Computed values

## TlCO3 [Cmcm]
r2SCAN results
net moment: 0.00 μB/atom

## La2Se2S [Pnma]
r2SCAN+rVV10 results
net moment: 0.00 μB/atom

## Y4HfN5 [I4]
r2SCAN results
net moment: 0.00 μB/atom

## YBa$_{2}$RbTe$_{4}$ [Cmmm, No. 65]
r2SCAN+rVV10 results
net moment: 0.00 μB/atom

## Ti5Os4 [R-3]
r2SCAN results
net moment: 0.00 μB/atom

## Ge$_{9}$O$_{16}$ [P1, No. 1]
r2SCAN results
net moment: 0.00 μB/atom

## BeP$_{2}$O$_{6}$ [C2/m, No. 12]
r2SCAN+rVV10 results
net moment: 0.00 μB/atom

## V$_{2}$O$_{5}$ [Cc, No. 9]
r2SCAN results
net moment: 0.00 μB/atom

## W$_{2}$GaCuO$_{8}$ [C2/c, No. 15]
HSE06 results
net moment: 0.00 μB/atom

## Ti4Ge7MoF32 [P1]
r2SCAN+U+rVV10 results
remark: the magnetic order is undecided
net moment: 0.09 μB/atom

## W$_{2}$As$_{3}$TeSe$_{3}$ [P312, No. 149]
r2SCAN+rVV10 results
net moment: 0.00 μB/atom

## ReRbO$_{4}$ [Pbcn, No. 60]
r2SCAN results
net moment: 0.00 μB/atom

## AlGeS$_{3}$ [R$\bar{3}$, No. 148]
optB86b-vdW results
net moment: 0.00 μB/atom

## orthorhombic YFeO3 [Pnma]
r2SCAN+U results
net moment: 0.00 μB/atom

## Pt$_{2}$Si$_{3}$ [R3m, No. 160]
r2SCAN results
net moment: 0.00 μB/atom

## VTlO$_{3}$ [Pma2, No. 28]
r2SCAN results
net moment: 0.00 μB/atom

## Bi$_{2}$SbSe$_{4}$ [C2/m, No. 12]
r2SCAN+rVV10 results
net moment: 0.00 μB/atom

## AlNdCaO$_{4}$ [P4/nmm, No. 129]
HSE06 results
remark: 4f moments left out
net moment: 0.00 μB/atom

## ZrTh$_{3}$Na$_{8}$Te$_{12}$ [C2, No. 5]
r2SCAN results
net moment: 0.00 μB/atom

## Si41C39 [P-4]
r2SCAN results
net moment: 0.00 μB/atom

## Ta$_{6}$Ag$_{2}$N$_{5}$ [P$\bar{3}$m1, No. 164]
LDA results
net moment: 0.00 μB/atom

## GdHf$_{16}$TaC$_{9}$N$_{36}$ [P3, No. 143]
r2SCAN results
remark: the magnetic order is undecided
net moment: 0.11 μB/atom

## Sr3VO5 [P4212]
r2SCAN results
remark: the magnetic order is undecided
net moment: 0.11 μB/atom

## Sn$_{8}$CuSrBa$_{6}$O$_{24}$ [Pmm2, No. 25]
r2SCANh results
net moment: 0.00 μB/atom